Computed values

Task: estimate the rigid-ion Morse (force field) result for the strontium zinc oxide Sr4ZnO5 (I4/mmm, #139) (remark: without LO-TO splitting).
Answer: highest Γ-point phonon frequency 644 cm^-1

Q: What does DFT-r2SCAN give for InCu2PSe4 (I-42m, #121) (remark: without LO-TO splitting)?
A: The highest Γ-point phonon frequency is 228 cm^-1.

Q: What does DFT-r2SCAN give for LuFCl2 (C2/c, #15) (pressure: 12 GPa) (remark: without LO-TO splitting)?
A: The highest Γ-point phonon frequency is 564 cm^-1.

Q: What does PET-MAD-S 1.6+D3(BJ) (machine-learned potential) give for Cd2Al2S2Se3 (P-3m1) (remark: without LO-TO splitting)?
A: The highest Γ-point phonon frequency is 563 cm^-1.

Task: estimate the HSE06+D3(BJ) result for NbBSe (R-3m) (remark: without LO-TO splitting).
Answer: highest Γ-point phonon frequency 726 cm^-1

Task: estimate the GFN1-xTB (tight binding) result for SnGe2Si5 (Pmm2) (-3.6% biaxial strain in the (100) plane) (remark: without LO-TO splitting).
Answer: highest Γ-point phonon frequency 506 cm^-1

Q: What does MACE-MPA-0 (machine-learned potential) give for the zinc gallium aluminum selenide Zn3GaAlSe6 (R3m, #160) (remark: without LO-TO splitting)?
A: The highest Γ-point phonon frequency is 315 cm^-1.

Task: estimate the DFT-r2SCAN result for AuSn2 (Pnnm) (remark: without LO-TO splitting).
Answer: highest Γ-point phonon frequency 167 cm^-1

Q: What does DFT (LDA) give for CsCl-type KH (Pm-3m, #221) (remark: without LO-TO splitting)?
A: The highest Γ-point phonon frequency is 487 cm^-1.

Task: estimate the DFT (LDA) result for kesterite Ag2ZnSnTe4 (remark: without LO-TO splitting).
Answer: highest Γ-point phonon frequency 184 cm^-1

Q: What does PET-OMat-S (machine-learned potential) give for the cadmium tin sulfide Cd4SnS5 (I4/mmm, #139) (remark: without LO-TO splitting)?
A: The highest Γ-point phonon frequency is 248 cm^-1.

Task: estimate the DFT-HSE06 result for Hf3C2O (P-3m1) (remark: without LO-TO splitting).
Answer: highest Γ-point phonon frequency 645 cm^-1